the Hf-Ir compound HfIr3 (space group No. 194) was studied in r2SCAN, where its average energy of a set of vacancies equals 2.69 eV.

A (301) slab of Ti-Nb-Pt compound Ti2NbPt6 (space group No. 71) (slab: large) was studied in the study of adsorption in BEEF-vdW (on RPBE's structures), where its BEEF-vdW error estimate for E_ads(H) equals 0.14 eV.

Within r²SCAN+rVV10, an Y2I2Cl(100) slab (space group No. 12) is found to have a surface formation energy of 0.17 J/m^2.

a Ca4Sb2Te(100) slab (space group No. 122) was studied in r²SCAN+rVV10, where its surface formation energy equals 0.70 J/m^2.

Within r2SCAN, a (001) slab of yttrium rhodium selenide Y4RhSe3 (space group No. 139) is found to have a surface formation energy of 0.70 J/m^2.

Within r2SCAN, a (0001) slab of Sm-Mg-Cu compound SmMgCu (space group No. 189) is found to have a surface formation energy of 1.08 J/m^2.

Within HSE06, the thallium titanium oxide Tl2TiO3 (space group No. 62) is found to have a calculated electronic band gap of 2.83 eV.

Cs6Ga12Ge13Si4Sb5 (space group F-43m) was studied in r²SCAN+rVV10, where its volume per atom equals 25.4 Å^3/atom.

the tantalum indium carbide Ta6In3C4 (space group No. 164) was studied in r2SCAN, where its shear modulus equals 111 GPa and its Young's modulus of elasticity equals 279 GPa.

Within r2SCAN, a CuMg23Cd7GaO32(100) slab (space group No. 8) (remark: may be polar) is found to have a surface formation energy of 1.26 J/m^2.

Within r²SCAN+rVV10, a Nb2BC(111) slab (space group No. 63) is found to have a workfunction of 4.04 eV.

Ca4LaIr2ICl (space group No. 140) (face: (0 0 1)) was studied in r2SCAN, where its surface energy weighted by Wulff facet area fractions equals 0.42 J/m^2, its percentage area of the main crystallographic form in the equilibrium habit equals 42 %, its equilibrium morphology flatness equals 1.85, its elongation ratio of the Wulff shape equals 1, its ECS sphericity equals 0.86 and its formation energy at a particle size of 5 nm equals -0.916 eV/atom.